Computed values

Formula & Symmetry & Case & Method & Remark & Result \\
\hline
CdTi2Si & R-3m & - & PET-OMAD-S (machine-learned potential) & - & elastic stiffness constant C44 58.85 GPa; maximum phonon frequency at Γ (simulation cell) 432.6 cm⁻¹; polycrystalline Poisson's ratio ν (Hill average) 0.389; polycrystalline longitudinal elastic wave velocity v_l 4.427 km/s; aggregate shear-wave velocity V_S 1.890 km/s; elastic Debye temperature θ_D 242.5 K \\
Fe3IrTi4 & P4/mmm, no. 123 & - & BEEF-vdW & - & total magnetic moment per atom 0.08 μB per atom \\
LaYAl2O6 & P4/mmm & 2 + 2 superlattice & DSH & doubtful: the result may have an error that comes from the set-up or the analysis & onset energy of strong light absorption (abs. coeff. 10/μm) 7.079 eV; 193 nm refractive index 2.359; extinction coefficient at 193 nm 0.004 \\
La2AgAuO4 & P2 & 2 + 2 superlattice & PBEsol+D3(BJ) & doubtful: it includes the strain energy of another functional's geometry & formation enthalpy -2.18 eV/atom \\
CrGa2Ru2 & I4/mmm, no. 139 & - & PBEsol+DMFT & - & largest screened d-shell local moment in the paramagnetic phase 2.212 Bohr magnetons; max. d-shell μ_inst 2.868 Bohr magnetons \\
Ni2Al & I4/mcm & - & vdW-DF3-opt1 & - & near-Fermi-level density of states (DOS, window half-width ≈ 0.4 eV) 0.733 states/eV per atom \\
C2CuRb & P42/mmc, no. 131 & - & MS-PBEl & - & formation enthalpy 0.25 eV/atom \\
SiGeS4 & P21 & - & rVV10 & doubtful & hole effective mass (harmonic mean over directions) 1.529 m₀ \\
V2InC & P63/mmc & - & DFT (LDA) & - & near-Fermi-level density of states (DOS, window half-width ≈ 0.4 eV) 0.699 states/eV per atom \\
americium oxybromide (AmOBr) & P4/nmm, no. 129 & - & DFT-r2SCAN & - & maximum spin magnetic moment on a single atom 6.019 Bohr magnetons \\
MnFe & Cmcm & - & MACE-MPA-0 (machine-learned potential) & - & formation enthalpy 0.04 eV/atom \\
Ba3Ca4Sn4Sr & Pm, no. 6 & - & DFT-r2SCAN & - & mean atomic volume 37.4 Å3/atom \\
GaOTi2 & P63/mmc, no. 194 & - & DFT-PBEsol & - & formation enthalpy -1.58 eV/atom \\
ordered Cd0.5Hg0.5Se & P4/nmm, no. 129 & 2 + 2 superlattice & DFT-PBEsol & - & mean atomic volume 22.7 Å3/atom \\
AuHfIn & F-43m, no. 216 & - & PET-MAD-S 1.6 (machine-learned potential) & - & polycrystalline longitudinal elastic wave velocity v_l 3.741 km/s; aggregate shear-wave velocity V_S 1.819 km/s; elastic Debye temperature θ_D 216.9 K \\
Ag2AlGaO4 & P-3m1, no. 164 & 3 + 3 superlattice & r²SCAN+D3(BJ) & - & mean electronic dielectric constant ε_∞ 5.449; long-wavelength index of refraction (isotropic average) 2.334 \\